DFT results

Within r²SCAN+rVV10, single Al atom on defective monolayer h-BN (divacancy, free-standing) (remark: not checked against measurements; the atom falls into the opening, which then holds it; a hop in from further out wasn't calculated; leaving the opening costs more) is found to have a barrier to pass through the sheet from where it lands of 0.00 eV.
one Bi atom on free-standing nanoporous graphene with a F-terminated one-ring pore (6 C atoms removed, 6 rim atoms each bonded to one F) was studied in HSE06+rVV10 on r²SCAN+rVV10 geometries (remark: not checked against measurements; a trap on the path costs more to leave; the highest hop lies on one face, not in the crossing), where its barrier to pass through the sheet from where it lands equals 1.58 eV.
Hf (single atom) / free-standing pristine 1L 1H-WS2 was studied in RPBE on r²SCAN+rVV10 geometries (remark: not checked against measurements; a trap on the path costs more to leave; assumes that the spin changes freely), where its barrier to pass through the sheet from where it lands equals 3.57 eV.
Within r²SCAN+rVV10, one lithium atom on an unsupported 1T-HfS2 monolayer with two sulfur vacancies, one on each side, at the closest possible distance (remark: not checked against measurements) is found to have a barrier to pass through the sheet from where it lands of 2.25 eV.
one In adatom on free-standing graphene with a H-saturated four-atom hole (one C and its three neighbours removed), one H per each of 6 edge atoms was studied in RPBE on r²SCAN+rVV10 geometries (remark: not checked against measurements), where its barrier to pass through the sheet from where it lands equals 2.25 eV.
In/1H-WSe2 free-standing monolayer with two adjacent top-face Se monovacancies (one In atom) was studied in r²SCAN+rVV10 (remark: not checked against measurements), where its barrier to pass through the sheet from where it lands (from above) equals 4.61 eV and its barrier to pass through the sheet from where it lands (from below) equals 3.85 eV.
Within RPBE on r²SCAN+rVV10 geometries, single Ru atom on free-standing ML 1H-MoS2 with a pair of nearest-neighbour vacant S columns (remark: not checked against measurements; assumes that the spin changes freely; leaving the opening costs more) is found to have a barrier to pass through the sheet from where it lands of 1.58 eV.
one Y adatom on free-standing graphene with a H-saturated four-atom hole (one C and its three neighbours removed), one H per each of 6 edge atoms was studied in rev-vdW-DF2 on r²SCAN+rVV10 geometries (remark: not checked against measurements; leaving the opening costs more), where its barrier to pass through the sheet from where it lands equals 0.47 eV.
single Li atom on freestanding 1H-TaS2 monolayer with one S vacancy in the top S layer was studied in r²SCAN+rVV10 on rev-vdW-DF2 geometries (remark: not checked against measurements; noisy, as this method makes the sheet falsely magnetic), where its barrier to pass through the sheet from where it lands (from above) equals 3.86 eV and its barrier to pass through the sheet from where it lands (from below) equals 3.61 eV.
one Cu atom on free-standing monolayer 1H-MoS2 with one S vacancy in the upper face, at 6% biaxial tension was studied in r²SCAN+rVV10 (remark: not checked against measurements; from below, a trap on the path costs more to leave), where its barrier to pass through the sheet from where it lands (from above) equals 1.12 eV and its barrier to pass through the sheet from where it lands (from below) equals 0.43 eV.
single Ca atom on free-standing monolayer 1H-WS2 with a single W vacancy was studied in RPBE on r²SCAN+rVV10 geometries (remark: not checked against measurements; a trap on the path costs more to leave; leaving the opening costs more), where its barrier to pass through the sheet from where it lands equals 0.63 eV.
isolated Mg atom on substrate-free 1H-NbS2 single layer with a through-thickness S divacancy, one S atom missing from each face at the same lateral site was studied in rev-vdW-DF2 (remark: not checked against measurements), where its barrier to pass through the sheet from where it lands equals 1.95 eV.